- trigonal RbZn2Cl5 (space group No. 157): r2SCAN calculated direct band gap 4.56 eV
- orthorhombic KAlBr4 (space group No. 52): HSE06 calculated direct band gap 5.38 eV